Calculated properties

Q: What does RPBE on rescaled r2SCAN geometries give for cleavage through a sheet of Zn on Mo sites in the (100) plane of Mo (space group Im-3m) (2.52 Zn per nm² or 1 per 4 primitive cells of the plane, neutral cell, cut between atomic planes 1.58 Å apart) (remark: not checked against measurements; may be of another magnetic state)?
A: The relaxed W_sep (total for the two surfaces) is 5.19 J/m^2.